Zn(NH3)2(NH2)Br in P2_1/c
functional: r²SCAN+rVV10
electron density-of-states effective mass: 0.40 m₀
effective DOS Nc (T = 300 K): 6.4e+18 cm^-3
spacing of the two lowest CBs: 1.13 eV
hole effective mass: 8.9 m₀
density-of-states mass md* for holes: 12 m₀
valence band effective density of states Nv at 300 K: 1.1e+21 cm^-3

La4Al6O15 in C2/c
functional: r²SCAN
modulus of rigidity: 32.6 GPa
E: 87.0 GPa
Poisson's ratio (μ): 0.33
density: 4.71 g/cm^3
K: 82.8 GPa
universal anisotropy factor AU: 0.92

La3NiCu2 in Pnma
functional: r²SCAN
nickel electric field gradient (Vzz): 5.96 ×10²¹ V/m²
asymmetry parameter of the electric field gradient at Ni: 0.36
magnitude of e²qQ/h at the Ni site: 23.3 MHz
highest NQR transition frequency for Ni: 11.9 MHz

Nb2VB6 in P6/mmm
functional: r²SCAN
reflectivity (450 nm): 47 %
reflectivity (550 nm): 60 %
reflectivity (633 nm): 65 %
reflectivity (650 nm): 66 %